Simulation summary

clean m-HfO₂(-111), Cl atom (bonded to Al, and to Hf of the surface; one of 2 alike) of intact adsorbed AlCl3, θ = 0.76 nm⁻²
functional: r²SCAN+rVV10
bonded Cl–Al distance: 2.20 Å
interatomic distance of the Cl-Hf bond (adsorbate to substrate): 2.75 Å
z − z(top heavy atom of the adsorbate-free surface): 1.8 Å

oxygen loss from adsorbed HCHO (HCHO* → CH₂* + O*) on the Rh(111) slab carrying 1.9 preadsorbed C5H4Me groups per nm², in-plane cell area 1.57 nm²
functional: r²SCAN+rVV10//rev-vdW-DF2
remark: the same calculation in rev-vdW-DF2 missed its lab check on clean surfaces' barriers; the slab's lower magnetic state isn't used
ETS − EIS, with the adsorbed reactant as initial state: 1.10 eV
reverse barrier referenced to the products adsorbed separately: 1.43 eV

hydroxylated α-cristobalite SiO₂(101) (single silanols, 4.9 OH/nm²), reaction O-AlMeCl* + NH2 → O-AlCl(CH2)* + NH3 (hydrogen abstraction by a radical; following O-H* + AlMe2Cl → O-AlMeCl* + CH4; the grafted Al is bonded to one O and one OH of the surface), in-plane supercell area of 1.63 nm²
functional: transition-state theory on RPBE//r²SCAN+rVV10
remark: not checked against measurements; a lower path may exist; depends by tenths of an eV on whether the radical is hydrogen-bonded; depends on whether the radical takes a hydrogen bond
decadic logarithm of the rate of passage over the barrier (s⁻¹ per empty site) starting from gas at 1 Torr and 100 °C: 0.8
decadic logarithm of the rate of passage over the barrier (s⁻¹ per empty site) starting from gas at 1 Torr and 200 °C: 1.3
decadic logarithm of the rate of passage over the barrier (s⁻¹ per empty site) starting from gas at 1 Torr and 300 °C: 1.7
decadic logarithm of the rate of passage over the barrier (s⁻¹ per empty site) starting from gas at 1 Torr and 400 °C: 1.9

amorphous In-Ga-Zn oxide (In:Ga:Zn = 5:1:3), O atom (neighbours Zn at 1.92 Å (which has 3 O), In at 2.08 Å (5 O), In at 2.15 Å (5 O), In at 2.57 Å (5 O); 2.55 Å from the defect) at an O vacancy holding one H (charge -1; as H on metal; the missing O was bonded to 4 In; nearest metals In at 1.7 Å, In at 1.8 Å, In at 2.2 Å, In at 2.4 Å and Zn at 3.2 Å)
functional: r²SCAN ΔSCF
remark: not checked against measurements; a learned potential made the glass; it may ionize in a larger cell; metals trap two of the electrons, and in HSE06 such forms are almost never as stable as charge +1; without the cell's charged background, about 0.2 eV higher per unit of positive charge
O 1s binding energy relative to the average for oxygen in the defect-free film: -0.67 eV

a Si vacancy near the interface of SiO2 on Si(111), 4.9 Å into the Si from interface 1, at a site bonded to 4 Si
functional: HISS
remark: one site in one model; shallow levels aren't counted; a nearby site is lower; a lower state of another sort isn't counted
most stable defect charge state with the Fermi energy at the top of the silicon valence band: 1 e
stable charge q with the Fermi energy at the bottom of the Si conduction band: -1 e

the reactant complex of the gas-phase ligand exchange Ti(N(CH3)2)4 + SiH2Cl2 → TiH(N(CH3)2)3 + SiHCl2N(CH3)2, singlet
functional: ωB97X-D3(BJ)
entropy relative to the separated reactants at 298 K and 1 bar: -208.1 J/(mol K)
additional inter-reactant Ti–Cl bond distance: 2.48 Å
Mayer bond index of the additional Ti–Cl bond joining the two reactants: 0.71
net Hirshfeld charge on the first reactant moiety: 0.21 e

polar Pca2₁ phase of Hf₀.₅Zr₀.₅O₂ with 6.25 cat.% Ge and 6.25 cat.% Ce, fully relaxed, one Hf₁₄Zr₁₄Ge₂Ce₂O₆₄ special quasirandom structure (SQS), single-domain, x_1 along the long axis and x_3 along P, with P referenced to fluorite
functional: hybrid DFT (HSE06)
remark: not checked against measurements
piezoelectric stress coefficient e33: -1.76 C m⁻²
piezoelectric stress coefficient e31: -2.42 C m⁻²
piezoelectric stress coefficient e32: -1.71 C m⁻²
piezoelectric stress coefficient e15: -0.59 C m⁻²
piezoelectric stress coefficient e24: 0.97 C m⁻²

amorphous indium gallium zinc oxide with an atomic ratio of In:Ga:Zn = 1:1:4, In atom (neighbours O at 2.17, 2.19, 2.22, 2.22, 2.35 and 2.54 Å; H at 2.13 Å; nearest metal Zn at 3.09 Å; 2.12 Å from the defect) at an O vacancy with one H 2.3 Å away (charge 0; as H on metal; the missing O was bonded to 1 In and 3 Zn; the metals nearest to the vacant site are Zn at 1.7 Å, Zn at 1.8 Å, Zn at 1.8 Å, In at 2.3 Å and Ga at 3.6 Å)
functional: DFT (r2SCAN)
remark: a learned potential made the glass; it may ionize in a larger cell; this form is never the stable one in HSE06
integrated s spin density within the atom's PAW sphere: 0.004 electrons
p-electron spin moment of the atom within its PAW sphere: 0.007 electrons
local d spin magnetization in the PAW sphere: 0.004 electrons

hexagonal AlTi₂C (P6₃/mmc), K_{Al} defect
functional: PBEsol on r²SCAN geometries
remark: not checked against measurements
solution energy of K relative to bulk K and bulk Al: 4.13 eV

beta-Ga2O3 (C2/m), Ca on Ga's site next to N on O's site, charge +3, spin 1/2, on the O site with 3 Ga at a mean 1.91 Å and the Ga site with 6 O at a mean 2.00 Å, about C1 symmetry, nucleus: Ga with 3 O at 1.78 to 1.79 Å and 1 N at 2.24 Å, 2.24 Å from the atom with the most spin
functional: hybrid DFT (HSE06)
⁶⁹Ga quadrupole coupling constant: 82.2 MHz
asymmetry parameter of the electric-field-gradient (EFG) tensor: 0.02
atomic spin population (Voronoi partitioning): 0.003 electrons
PAW-sphere s spin population of the atom: -0.001 electrons
d-projected spin magnetization within the atom's PAW sphere: 0.004 electrons

SiH₃(ads) on Mo(321) with an initial acetylacetonate coverage of 1.8 per nm², 1.67 nm² cell, acac: acetylacetonate
functional: RPBE//rev-vdW-DF2
remark: the same calculation in rev-vdW-DF2 missed its lab check on clean surfaces; the layer has a lower arrangement that the search missed; the clean surface's cell may differ in width
ΔE_ads relative to the clean surface (positive = weaker adsorption): -0.09 eV

amorphous GaZnO_x (Ga/Zn = 1/1), O atom (bonded to 1 Ga and 2 Zn; 3.25 Å from the defect) at interstitial H (charge -1; as a hydroxyl; nearest metals Zn at 2.2 Å, Zn at 2.3 Å, Zn at 2.4 Å, Zn at 2.5 Å and Zn at 2.8 Å)
functional: DFT (r2SCAN)
remark: such values missed their lab check; a learned potential made the glass; metals trap two of the electrons; includes a lasting rearrangement of the glass
electric quadrupole coupling constant C_Q of the O-17 nucleus: 3.93 MHz
EFG tensor asymmetry: 0.19

boron-doped GaSb (F-43m) with a dopant concentration of 5.5×10²⁰ atoms/cm³ (3.12% of the gallium replaced), ordered neutral dopants, r2SCAN+rVV10 lattice parameters of the pristine host, spin-orbit coupling neglected
functional: DFT (r2SCAN)
remark: not checked against measurements
root-mean-square matrix element for electron scattering by dopants, multiplied by the cell volume, at wavevector transfer 0.89 Å⁻¹ and 0.14 eV from the band edge: 100 eV Å³

dissociation of adsorbed COOH into adsorbed CO₂ and adsorbed H on the Si-terminated (021) surface of ZrSi₂ (c < a < b setting)
functional: rev-vdW-DF2
remark: this method missed its lab check
ETS − EIS, with the adsorbed reactant as initial state: 0.64 eV

amorphous GaZnO_x (Ga/Zn = 2/1), O atom (bonded to 3 Ga at 1.80 to 1.97 Å), quenched, defect-free, sample ID 5
functional: HSE06 on r²SCAN geometries
remark: such values missed their lab check; a learned potential made the glass
electric quadrupole coupling constant C_Q of the O-17 nucleus: 6.03 MHz

NH₂ on 4H-SiC(000-1) terminated by one H atom per surface C atom, adsorbed as the whole molecule, 1.02 per square nanometre
functional: r²SCAN+rVV10
remark: not checked against measurements; at best metastable, as a reacted form is lower in r2SCAN+rVV10; a bond of the surface opens
adsorption energy, negative when adsorption is favourable: -0.52 eV

2-atom Mn cluster on CH₃-terminated Si(111), with one CH₃ per top-layer Si atom, prior to any reaction with the substrate
functional: HSE06+D3(BJ)//r²SCAN+rVV10
remark: the same calculation in r2SCAN+rVV10 missed its lab check; may include a change of the surface itself; an atom lies within the surface; another search's cluster is lower in this method; rests on an intact structure that is metastable against reacting with the surface; the flat form isn't level
energy difference between heaped or upright and flat-lying structures (former minus latter): -0.71 eV

clean NiSi(010) surface (indexed in Pnma with b as the shortest axis), surface Ni atom (bonded to H and 5 Si, and to Si of the adsorbate; 0.2 Å above the adsorbate-free surface's top heavy atom) beside intact adsorbed SiH2(NEt2)2, θ = 0.44 nm⁻²
functional: r²SCAN on r²SCAN+rVV10 geometries
remark: the thin slab distorts; the surface is metastable, as it has a lower form
Bader charge on Ni in the ground state: -0.17 e
QTAIM charge of Ni in the presence of the core hole, including the hole's charge: 0.14 e

aqueous cleavage of the In-O bond of [In(OH)3-OSi(OH)3]⁻ (a cluster model of a silicate of In) by H2O2 (keeping its O-O bond), 3 additional explicit H₂O, etchant at 1 mol L⁻¹, path starting with binding of the new group at the metal center
functional: ωB97M-V/SMD//B3LYP-D4
remark: this method missed its lab check; includes the metal's uptake of water; the metal may hold too few waters; forms with a further bridge, which can be much lower, were left out
ΔGRC relative to isolated reactants (T = 25 °C): -11.0 kJ mol⁻¹
G_rel of the 1st TS (forming In–O bond, 25 °C, zero at separated reactants): -1.9 kJ mol⁻¹
relative Gibbs energy of intermediate 1 (bond intact, new group other than H2O on the metal center, 25 °C, separated reactants = 0): -5.7 kJ mol⁻¹
relative Gibbs energy of TS2 (2 H transfers, 25 °C, separated reactants = 0): 19.9 kJ mol⁻¹
Gibbs free energy of the second intermediate (bond intact, new non-water ligand on the metal) relative to the separated reactants at 25 °C: 15.2 kJ mol⁻¹

amorphous InGaO_x (In/Ga = 1/2), O atom (neighbours Ga at 1.88 Å (which has 5 O), In at 2.11 Å (6 O), In at 2.14 Å (6 O), In at 2.43 Å (6 O)), defect-free, melt-quenched sample 4, broadened by 1 eV, energy scale aligned to the experimental peak of ZnO
functional: r²SCAN with a full core hole
remark: such values missed their lab check; a learned potential made the glass
rising-edge energy at 0.25 Mb in the O K-edge absorption spectrum: 532.58 eV
centre of gravity of the oxygen K-edge X-ray absorption spectrum over 528–548 eV: 538.50 eV
position of the 1st of 4 absorption peaks at the O K edge: 534.4 eV
O K-edge absorption peak energy (2nd of 4 peaks): 537.4 eV
photon energy at the 3rd of 4 O K-edge absorption maxima: 540.1 eV
position of the 4th of 4 absorption peaks at the O K edge: 542.4 eV

rutile TiO₂ (P4₂/mnm), (Hᵢ–Mg_{Ti}) defect complex, charge 0, spin 1/2, about C1 symmetry, nucleus: O with 3 Ti at 1.93 to 1.99 Å, 2.72 Å from the atom with the most spin
functional: r²SCAN on HSE06 geometries
remark: this charge is never the stable one
oxygen-17 quadrupole coupling constant (QCC): 1.50 MHz
atomic spin population (Voronoi partitioning): 0.040 electrons

argutite (GeO₂), Os_{Ge} defect, 0 charge state, total spin 1, close to D2h
functional: hybrid DFT (HSE06)
spin population summed over all Ge atoms: 0.01 electrons
spin population summed over all O atoms: 0.54 electrons
spin population summed over all Os atoms: 1.45 electrons

orthorhombic PdSi (Pnma), MnP prototype, b < a < c setting, [010] tensile loading, other stresses relaxed to zero
functional: DFT (r2SCAN)
strain energy at 1% tensile strain: 0.4 meV per atom
strain energy at 2.5% tensile strain: 2.6 meV per atom
strain energy at 5% tensile strain: 10.7 meV per atom
strain energy at 7.5% tensile strain: 24.4 meV per atom
strain energy at 10% tensile strain: 42.8 meV per atom
strain energy at 12.5% tensile strain: 65.9 meV per atom

monoclinic ZrO₂, (Ti_{Zr}–Ga_{Zr}) defect complex, charge 0, spin 1/2, about C1 symmetry, nucleus: O with 1 Ti at 2.08 Å and 3 Zr at 2.19 to 2.38 Å, 2.47 Å from the atom with the most spin
functional: hybrid DFT (HSE06)
remark: a lower, rearranged state exists
¹⁷O principal hyperfine coupling constant (smallest in magnitude): -9.51 MHz
¹⁷O principal hyperfine coupling constant (middle by magnitude): -9.82 MHz
largest-magnitude principal value of the ¹⁷O hyperfine tensor: -46.6 MHz
core-polarization contribution to the ¹⁷O isotropic hyperfine coupling constant: 10.2 MHz

HCOOH adsorbed on the (111) face of iridium with an existing adlayer of 1.2 EtCp/nm², in-plane cell area 1.61 nm²
functional: optB88-vdW//rev-vdW-DF2
remark: the same calculation in rev-vdW-DF2 missed its lab check on clean surfaces
surface binding energy of the adsorbate, Eb (negative if bound): -0.68 eV

amorphous In-Ga-Zn oxide (In:Ga:Zn = 3:2:1), O atom (bonded to 3 In and 1 Ga at 1.91 to 2.30 Å), defect-free, quenched sample 8
functional: DFT (r2SCAN)
remark: such values missed their lab check; a learned potential made the glass
electric quadrupole coupling constant C_Q of the O-17 nucleus: -1.63 MHz
EFG tensor asymmetry: 0.76

amorphous indium gallium zinc oxide with an atomic ratio of In:Ga:Zn = 1:2:1, O atom (bonded to 1 In and 2 Ga; 2.87 Å from the defect) at an O vacancy holding one H (charge +1; as H on metal; the missing O was bonded to 2 Ga and 1 Zn; nearest metals Ga at 1.7 Å, Zn at 2.2 Å, Ga at 2.9 Å, Ga at 3.0 Å and Zn at 3.3 Å)
functional: LAK on r²SCAN geometries
remark: such values missed their lab check; a learned potential made the glass; includes a lasting rearrangement of the glass
electric quadrupole coupling constant C_Q of the O-17 nucleus: 4.69 MHz

the gas-phase protolysis WOF4 + CH3CH(CH3)OH → WO(CH3CH(CH3)O)F3 + HF
functional: CCSD(T)//ωB97X-D3(BJ)
remark: the same calculation in ωB97M-V missed its lab check on activation energies; the saddle lies below the separated products; its basis overbinds saddles with such heavy atoms, so the barrier is probably too low
enthalpy of the singlet transition state relative to the separated reactants at 298 K: -15.6 kJ mol⁻¹

F-43m GaP with [Se_P] = 1.5×10²¹ cm⁻³ (6.25% of P sites), periodic charge-neutral doping, pristine r2SCAN lattice constants, SOC not included
functional: LAK on r²SCAN geometries
remark: not checked against measurements; the sampled k-points may miss some valleys
Fermi level referenced to the CBM in the charged, jellium-compensated undoped cell with as many conduction electrons: 0.306 eV

bare GaN(10-10), ordered monolayer of the alcohol C8H18O (R-OH → RO* + H*, R = octyl, H* on a surface anion), 2.43 molecules per nm², 2 per cell
functional: BEEF-vdW on rev-vdW-DF2 geometries
remark: not checked against measurements
reaction energy per molecule relative to the uncoated surface and gas-phase molecules (negative = favorable): -2.69 eV

hydroxylated hexagonal La2O3(0001), with 10.0 OH per nm², Si atom (in C3H9Si; bonded to 3 C, and to O of the surface) of reacted SiMe3Cl (split into C3H9Si (on O) and Cl (on La)), coverage 0.83 per nm²
functional: r²SCAN on r²SCAN+rVV10 geometries
remark: one of several forms of this termination; the surface is metastable, as it has a lower form; other products may be lower; a little less sure, as it converged slowly
QTAIM charge of Si in the presence of the core hole, including the hole's charge: 2.26 e
core-hole-induced increase in the adsorbate's Bader electron count (overestimates CT): 0.27

amorphous GaZnO_x (Ga/Zn = 5/1), Ga atom (with a share of the trapped electrons; neighbours O at 1.89, 1.91 and 1.96 Å; nearest metal Ga at 2.50 Å; 1.57 Å from the defect) at an O vacancy (charge 0; the missing O was bonded to 3 Ga; nearest metals Ga at 1.6 Å, Ga at 1.6 Å, Ga at 2.9 Å, Zn at 3.7 Å and Ga at 3.7 Å)
functional: DFT (r2SCAN)
remark: not checked against measurements; a learned potential made the glass; with the core hole its sign may differ
initial-state Ga 1s core-level binding energy shift relative to the Ga average in the defect-free film: -0.46 eV
defect-induced initial-state shift in the Ga 1s binding energy of the same atom: -0.51 eV